Computed values

| Compound | Space group | Case | Functional | Remark | Result |
|---|---|---|---|---|---|
| Sc2SiS | - | (11-20) film, about 7 Å thick ({110} on the underlying cubic axes), with Y for the outermost Sc | mTASK | doubtful | D(E) averaged from about 0.2 eV below to about 0.2 eV above E$_{F}$ 0.245 states/eV per atom |
| VMoNi14 | Imm2 | - | HSE03 | - | theoretical E$_{gap}$ 0.00 eV |